Computed values

When RbAuSe in Cmcm is calculated with r2SCAN+rVV10, the principal component of the electric field gradient at the rubidium site is -5.56 ×10²¹ V/m², the EFG asymmetry (Rb) is 0.70, the absolute value of eQV_zz/h at the rubidium nucleus is 17.9 MHz, the highest pure quadrupole resonance frequency of rubidium is 9.68 MHz, the principal component of the electric field gradient at the selenium site is -27.0 ×10²¹ V/m² and the EFG asymmetry (Se) is 0.05.
We ran r2SCAN+rVV10 on barium platinum arsenide (BaPtAs) in P2$_{1}$3, No. 198 and found that its density of states at the Fermi energy is 0.29 per eV per atom.
We ran r2SCAN on Ba$_{3}$SiN$_{3}$H in Cmce, No. 64 and found that its occupation n_5p per Ba atom is 5.9, its barium 5p band centre (filled states only, valence band top at zero) is -12.52 eV, its occupation n_3p per Si atom is 1.2, its silicon 3p band centre (filled states only, valence band top at zero) is -4.15 eV, its occupation n_2p per N atom is 4.7 and its nitrogen 2p band centre (filled states only, valence band top at zero) is -1.75 eV.
We ran r2SCAN on Pd$_{5}$Sn$_{2}$ intermetallic in Ibam, No. 72 and found that its V/N is 17 Å3/atom.
When PtAu$_{6}$In intermetallic in Amm2, No. 38 is calculated with r2SCAN, the Pt 5d contribution to N(E$_{F}$) in states per eV per Pt atom is 0.40, the Au 5d contribution to N(E$_{F}$) in states per eV per Au atom is 0.11, the In 5s contribution to N(E$_{F}$) in states per eV per In atom is 0.10 and the In 5p contribution to N(E$_{F}$) in states per eV per In atom is 0.48.
When rhodium selenide (RhSe) in R3m, No. 160 is calculated with r2SCAN, the incompressibility is 128 GPa.
When FrLiMgPo$_{2}$ in I-4m2, No. 119 is calculated with r2SCAN shifted to the HSE06 gap+SOC, the n$_{⊥c}$ (λ = 589 nm) is 2.73 and the refractive index at 589 nm for light polarized along c is 2.67.
We ran r2SCAN on yttrium palladium phosphide (YPd$_{2}$P$_{2}$) in P4/nmm, No. 129 and found that its principal component of the electric field gradient at the yttrium site is -1.17 ×10²¹ V/m² and its EFG asymmetry (Y) is 0.00.
When chromium sulfide (Cr$_{2}$S$_{3}$) in R-3c, No. 167 is calculated with r2SCAN, the elastic constant C$_{11}$ is 185 GPa, the elastic constant C$_{12}$ is 65.0 GPa, the elastic constant C$_{13}$ is 73.2 GPa, the elastic constant C$_{33}$ is 166 GPa, the elastic constant C$_{44}$ is 79.6 GPa and the elastic constant C$_{14}$ is -11.9 GPa.
We ran r2SCAN on Na3IO4 in Pmn21 and found that its electron effective mass along [001] is 0.55 mₑ and its electron effective mass m$_{e}$* along the b direction is 0.56 mₑ.
When CsAtBr4 in C2/c is calculated with r2SCAN+rVV10 shifted to the HSE06 gap, the refractive index (589 nm, 13° from c) is 2.15, the refractive index for 589 nm light polarised parallel to the b-axis is 2.29 and the real part of the refractive index at 589 nm with the electric field 19° off the a axis is 2.62.
We ran r2SCAN on strontium zinc germanide (SrZn$_{2}$Ge$_{2}$) in C2/m, No. 12 and found that its density of states at the Fermi energy is 0.093 per eV per atom.
We ran r2SCAN+U on C2/c FeSiO$_{3}$ clinopyroxene and found that its incompressibility is 83 GPa. In experiments on it, the bulk modulus is 113 GPa (clinoferrosilite, C2/c, single crystal, isothermal, third-order Birch-Murnaghan fit, high-pressure phase extrapolated to zero pressure, high-pressure single-crystal XRD).
When Ni$_{2}$HTeO$_{6}$ in P1, No. 1 is calculated with r2SCAN+U, the principal component of the electric field gradient at the hydrogen site is 3.68 ×10²¹ V/m², the EFG asymmetry (H) is 0.03, the absolute value of eQV_zz/h at the hydrogen nucleus is 0.254 MHz, the highest pure quadrupole resonance frequency of hydrogen is 0.192 MHz, the principal component of the electric field gradient at the tellurium site is 13.0 ×10²¹ V/m² and the EFG asymmetry (Te) is 0.51.
We ran r2SCAN on Ba2Cu4O8Tm in Cmmm, No. 65 and found that its average Ba Bader charge is 1.56 e, its average Tm Bader charge is 2.22 e, its average Cu Bader charge is 1.11 e and its average O Bader charge is -1.22 e.
When Na$_{5}$Sn$_{2}$ intermetallic in R-3m, No. 166 is calculated with r2SCAN, the Sn 5s contribution to N(E$_{F}$) in states per eV per Sn atom is 0.017 and the Sn 5p contribution to N(E$_{F}$) in states per eV per Sn atom is 0.75.